Computed values

With PBE0-D3(BJ)//ωB97X-D3(BJ), we obtain for the gas-phase DEA channel Cr(CO)4(OH2) + e⁻ → Cr(CO)3(OH2)⁻ + CO (remark: not checked against measurements; the double hybrid and the other functionals disagree; a ground state's spin is unsure) a thermodynamic threshold energy at 0 K of 0.80 eV.